Calculated properties

| Crystal | Symmetry | Case | Method | Remark | Result | measured |
|---|---|---|---|---|---|---|
| tetragonal HfFeGe | I4/mmm | - | PBEsol | - | density of states N(E) averaged over approximately E$_{F}$ ± 0.2 eV 0.650 states/eV per atom; spin polarisation of the electronic states near the Fermi level -15.33 %; highest spin moment of any atom 1.540 Bohr magnetons | - |
| rhombohedral K$_{8}$Na$_{3}$Tl$_{13}$ | R-3m | neutral Na antisite on the Tl site (Na$_{Tl}$) (next to 5 K, 1 Na and 6 Tl), 24-atom simulation cell, with respect to the elemental phases | HSE06 | doubtful: it includes the strain energy of another functional's geometry | defect formation energy 0.7 eV | - |
| monoclinic Hf$_{3}$PTe$_{3}$ | P2$_{1}$/m | Se replacing Te (Se$_{Te}$) (4-fold site), sublattice concentration 1/12 | r2SCAN | - | density of states N(E) averaged over approximately E$_{F}$ ± 0.4 eV 0.339 states/eV per atom | - |
| tetragonal ZrSiO$_{4}$ | I4$_{1}$/amd | - | PBEsol | - | theoretical widest gap in the density of states around E$_{F}$ 4.699 eV; theoretical energy separation between the highest filled and lowest empty states 4.699 eV | band gap = 6.5 eV (body-centred tetragonal, approximate) |
| monoclinic InGa$_{3}$Al$_{4}$As$_{8}$ | Pm | neutral missing In atom (v$_{In}$), 64-atom simulation cell, with respect to the elemental phases | MACE-MPA-0 (machine-learned potential) | - | defect formation energy 2.2 eV | - |
| orthorhombic La$_{3}$Ti$_{4}$O$_{12}$ | Amm2 | neutral missing La atom (v$_{La}$) (site 3 of 3), 38 atoms/cell | HISS | - | density of states N(E) averaged over approximately E$_{F}$ ± 0.4 eV 0.346 states/eV per atom | - |
| tetragonal Sc$_{2}$CdSe$_{4}$ | I4$_{1}$/amd | Mn replacing Sc (Mn$_{Sc}$), sublattice concentration 1/8 | r2SCAN | - | M$_{tot}$ per cell 4 Bohr magnetons; highest spin moment of any atom 4.066 Bohr magnetons | - |
| MgSc2In | Pmmm | - | r2SCAN | - | ΔH$_{f}$ -0.3 eV atom⁻¹ | - |